HSE06+D3(BJ) gives ICl (space group P21/c, monoclinic) a calculated bandgap energy of 2.85 eV.
hybrid DFT (HSE06) predicts that MoIr3 (space group Pm-3m) has a calculated bandgap energy of 0.00 eV.
hybrid DFT (HSE06) predicts that NiPd2Cu3P6 (space group R-3, rhombohedral) has a calculated bandgap energy of 0.00 eV.
DFT-PBEsol gives Mo2N (space group P-31m, trigonal) (on the lattice of V2N) a calculated bandgap energy of 0.00 eV. Experiment gives unstrained Mo2N (phase not stated) a band gap of 0 eV (a metal, no gap).